First-principles data

| Compound | Symmetry | Case | Theory | Remark | Result |
|---|---|---|---|---|---|
| MgPtIn (100) surface | I4mm | 13.9 Å film | HSE06 hybrid DFT | - | computed band gap 0.0 eV |
| LaY6LuSi8 | Cm | - | PET-OMat-S (machine-learned potential) | - | volume 22 Å³ per atom |
| Ta2W | - | (110)-oriented film, about 9 Å thick ({611} on the underlying cubic axes) | WC | - | density of states within about 0.2 eV of the Fermi level 1.011 states/eV per atom |
| Ir2Co4Pt | Imm2 | - | DFT (PBEsol) | without LO-TO splitting | top optical phonon 247 cm⁻¹ |
| TaNb5AsP5 | P1 | Se dopant on an As site, 1 in 4 | HSE06 hybrid DFT | - | computed gap between filled and empty levels 0.000 eV |
| MnFeAl2 | - | (110)-oriented film, about 8 Å thick, with In for the outermost Al | r2SCAN meta-GGA | doubtful | work function 4.1 eV |
| Ni2AuIn (10-10) surface | P6mm | 10.2 Å film | HSEsol | - | work function 4.4 eV |
| ZrTa3C4 | I4/mmm | neutral Zr-on-Ta antisite (site 2 of 2), 40-atom cell, from the pure elements | rVV10 | doubtful: it includes the strain energy of another functional's geometry | defect formation energy -0.7 eV |
| Nb3S4 | P-3m1 | Sb dopant on a Nb site (site 1 of 2), 1 in 12 | r2SCAN+D3(BJ) | - | density of states within about 0.4 eV of the Fermi level 0.343 states/eV per atom |
| wolframite-type GaTaO4 | - | Hg dopant on a Ga site, 1 in 4 | WC | doubtful: the moment doesn't fit the electron count, so bands are partly filled on this k-mesh | net spin moment of the cell 0.706 μB; largest spin moment on one atom 0.149 μB |
| Mg4La2PtAg (110) surface | Amm2 | 9.7 Å film | HSE06 hybrid DFT | doubtful: it includes the strain energy of another functional's geometry | surface energy 1.1 J/m² |
| Ca5Cu2In | Fmmm | neutral Ca vacancy defect (9-fold site), 32-atom cell, from the pure elements | DFT (PBEsol) | - | defect formation energy 1.8 eV |